Compound  Space group  Method  Resistivity times mean free path along worst axis [×10⁻¹⁶ Ω m²]
MnNiPd<sub>3</sub>  Cmcm  DFT (r2SCAN)  35.8
Y<sub>3</sub>AuGa<sub>3</sub>  C2/m  DFT (r2SCAN)  59.2
La<sub>4</sub>NbN<sub>5</sub>  I4  DFT (r2SCAN)  24.9
NbPd4Ge  C2/c  DFT (r2SCAN)  29.3